PET-OMat-S (machine-learned potential) gives SrCa5Zn6 (space group No. 65) a K0 of 29 GPa. HSE06 gives the trigonal Li2ZrF6(11-20) surface (10.0 Å film) a VBM depth below vacuum of 9.74 eV.